Simulation summary

## Ru$_{3}$V (space group Pmm2)
PBEsol results
compression modulus: 306 GPa

## AuGeSb (space group P2$_{1}$3)
OFR2 results
atomic volume: 21.7 Å³ per atom

## AlPtTa (space group Imma)
optPBE-vdW results
DOS within ~0.2 eV of E$_{F}$: 0.598 states/eV per atom

## Rb2NaInBr4 (space group P2/m)
r2SCAN results
ε$_{s}$: 10.0

## Ni5Al3 (space group Cmmm)
HSE06 results
atomic volume: 11.3 Å³ per atom

## ZnN$_{6}$ (space group C2), -2.4% (001) biaxial strain, out-of-plane dimension fixed
LDA results
calculated direct gap E$_{g}$,dir: 3.378 eV

## BaCaAu2P2 (space group P-3m1)
PBEsol results
compression modulus: 72 GPa

## GaAu$_{2}$MgCa (space group I$\bar{4}$m2)
HSEsol results
calculated bandgap: 0.00 eV

## SnZrHf$_{2}$Se$_{8}$ (space group P3m1), +1.2% shear deformation between [11$\bar{2}$0] and [0001]
HSE06+D3(BJ) results
calculated bandgap: 1.04 eV

## LaYCu2 (space group Fm-3m)
PBEsol results
DOS within ~0.2 eV of E$_{F}$: 0.828 states/eV per atom
Hill-averaged shear modulus G$_{H}$: 27.24 GPa
Young's modulus E in the Hill approximation: 72.09 GPa
elastic stiffness constant C$_{11}$: 105.3 GPa
elastic stiffness constant C$_{12}$: 49.42 GPa
elastic stiffness constant C$_{44}$: 26.79 GPa

## SnInIr$_{2}$ (space group P4/mmm)
HSE06 results
calculated bandgap: 0.00 eV

## C$_{3}$BrN (space group P2$_{1}$/m)
r²SCAN+rVV10+SOC results
remark: doubtful
reciprocal of the direction-averaged inverse hole effective mass: 1.366 m_0

## Zr2Rh2BiSb (space group P-4m2)
LDA results
ΔE$_{mix}$ vs. F$\bar{4}$3m ZrRhSb and F$\bar{4}$3m ZrRhBi: 2.174 meV/atom

## NaBa2CsCl6 (space group R3)
PBEsol results
remark: doubtful
reciprocal of the direction-averaged inverse hole effective mass: 5.063 m_0

## K2NiF4-type ZrBa$_{2}$O$_{4}$, -4.5% (001) biaxial strain, out-of-plane dimension fixed
r2SCAN results
nearest-neighbor distance averaged over all atoms: 2.207 Å
distance from zirconium to the closest atom in its first coordination shell: 2.004 Å
longest Zr bond length in the first coordination shell: 2.134 Å

## Al$_{2}$In$_{2}$As$_{3}$P (space group Amm2)
AFQMC results
cohesive energy: 3.570 eV/atom

## PtTeClF (space group P$\bar{1}$)
HISS results
calculated bandgap: 2.58 eV

## sodium bismuth titanate (space group C2/m)
r²SCAN+D3(BJ)-ATM results
calculated direct gap E$_{g}$,dir: 3.209 eV
experiment: Na0.5Bi0.5TiO3 (alloy, R3c): optical gap 3.03 eV (ceramic, UV-visible)

## Mg$_{2}$BaN$_{2}$ (space group P$\bar{3}$m1)
mBEEF results
atomic volume: 15.6 Å³ per atom

## PbSnSrRb$_{2}$Se$_{4}$ (space group Cm)
PBEsol results
Hill-averaged shear modulus G$_{H}$: 9.88 GPa
Young's modulus E in the Hill approximation: 25.54 GPa
largest normal-mode wavenumber at the simulation cell's Brillouin-zone center: 201.6 cm^-1
ΔE$_{mix}$ vs. C2/m Rb$_{2}$SrSn$_{2}$Se$_{4}$ and C2/m Rb$_{2}$SrPb$_{2}$Se$_{4}$: -0.274 meV/atom
polycrystalline Poisson's ratio ν (Hill average): 0.293
longitudinal wave speed c$_{L}$ in a polycrystal: 2.586 km/s

## YSc$_{3}$O (space group Pm$\bar{3}$m), at 0.5 GPa
HSE06 results
atomic volume: 20.1 Å³ per atom

## ZnHg$_{2}$Mg$_{2}$S$_{5}$ (space group Cm)
PET-OMat-S (machine-learned potential) results
Hill-averaged shear modulus G$_{H}$: 19.83 GPa
Young's modulus E in the Hill approximation: 53.10 GPa
polycrystalline Poisson's ratio ν (Hill average): 0.339
longitudinal wave speed c$_{L}$ in a polycrystal: 4.161 km/s
shear sound speed (polycrystalline): 2.055 km/s
θ$_{D}$ from elastic constants: 238.5 K

## W$_{2}$GaCuO$_{6}$ (space group R3), (0001)-plane biaxial strain: +0.8%
HISS results
atomic volume: 10.5 Å³ per atom

## TlLa$_{2}$RbSe$_{4}$ (space group P$\bar{6}$m2)
r2SCAN results
formation energy: -1.88 eV/atom